Calculated properties

crystal & space group & functional & result \\
\hline
Na3GdBr6 & No. 14 & r2SCAN+rVV10 & average Bader charge of Na 0.88 e; average Bader charge of Gd 2.01 e; average Bader charge of Br -0.78 e \\
CePu2O4 & Fd-3m & r2SCAN+U & occupation n_5d per Ce atom 1.2; E$_F$-referenced center of mass of the occupied Ce 5d partial DOS -5.58 eV; occupation n_4f per Ce atom 1.3; E$_F$-referenced center of mass of the occupied Ce 4f partial DOS -0.89 eV; occupation n_6d per Pu atom 1.2; E$_F$-referenced center of mass of the occupied Pu 6d partial DOS -5.71 eV \\
Y$_3$Cu$_4$Ge$_4$ & Immm, no. 71 & r2SCAN meta-GGA & DOS at the Fermi level 0.39 per eV per atom \\
NbNi$_2$Zn & Fm$\bar{3}$m, no. 225 & r2SCAN meta-GGA & average Bader volume per Nb atom 13.2 Å3; average Bader volume per Ni atom 13.2 Å3; average Bader volume per Zn atom 12.1 Å3 \\
C$_9$H$_{14}$N$_4$NiS$_4$ & P$\bar{1}$, no. 2 & HSE06 hybrid DFT & computed band gap 3.3 eV \\
Pd2NiGa & Fmmm & r2SCAN meta-GGA & volume per atom 14 Å3/atom \\
BaSn4Te5 & Immm & r2SCAN+rVV10 shifted to the HSE06 gap & refractive index in the long-wavelength limit 4.93; electronic dielectric constant 24.3; index of refraction at 589 nm 4.19; optical birefringence (λ → ∞) 0.623; 589 nm birefringence 0.713; direct optical absorption onset E$_{onset}$ at 1 μm⁻¹ 0.86 eV \\
Na2MnV2S6 & C2/m & r2SCAN meta-GGA & unsigned quadrupole coupling constant (QCC) of Mn 23.0 MHz; maximum manganese nuclear quadrupole resonance (NQR) frequency 6.51 MHz; V$_{zz}$(V) 0.77 ×10²¹ V/m²; EFG asymmetry parameter η at the V site 0.86; unsigned quadrupole coupling constant (QCC) of V 0.970 MHz; maximum vanadium nuclear quadrupole resonance (NQR) frequency 0.191 MHz \\
rock-salt titanium monocarbide & - & r2SCAN meta-GGA & plasma energy ħω_p 3.83 eV; root-mean-square Fermi velocity 6.78 ×10⁵ m/s; ρλ 23.3 ×10⁻¹⁶ Ω m² \\
C$_{30}$H$_{32}$N$_2$ & P$\bar{1}$, no. 2 & r2SCAN+rVV10 & occupation n_2p per C atom 2.9; band center ε_2p − E$_{VBM}$ of occupied C states -4.77 eV; occupation n_1s per H atom 0.7; band center ε_1s − E$_{VBM}$ of occupied H states -5.56 eV; occupation n_2p per N atom 3.3; band center ε_2p − E$_{VBM}$ of occupied N states -3.47 eV \\
ScHfCo$_2$ & P4/mmm, no. 123 & r2SCAN meta-GGA & elastic stiffness C11 249 GPa; elastic stiffness C12 72.0 GPa; elastic stiffness C13 68.5 GPa; elastic stiffness C33 238 GPa; elastic stiffness C44 74.3 GPa; elastic stiffness C66 76.3 GPa \\
KNaPbS$_2$ & C2/m, no. 12 & r2SCAN+rVV10 & distance between the nearest sodium and sulfur atoms 2.60 Å; distance between the nearest lead and sulfur atoms 2.72 Å; distance between the nearest potassium and sulfur atoms 3.04 Å \\
Ti4ZnGaC2 & P-6m2 & r2SCAN meta-GGA & volume per atom 14 Å3/atom \\
Mg$_2$Pd$_4$Ga$_3$ & C2/m, no. 12 & r2SCAN meta-GGA & elastic stiffness C46 16.6 GPa \\
Ti$_5$Ru$_4$Ag & P4/mmm, no. 123 & r2SCAN meta-GGA & Ti 3d PDOS at E$_F$ (states/eV/Ti atom) 0.66; Ru 4d PDOS at E$_F$ (states/eV/Ru atom) 0.18; Ag 4d PDOS at E$_F$ (states/eV/Ag atom) 0.10 \\
MnNi$_5$Sb & P4/mmm, no. 123 & r2SCAN meta-GGA & real part ε$_1$ of the complex permittivity for 633 nm light -12; optical dielectric constant (imaginary part, 633 nm) 25 \\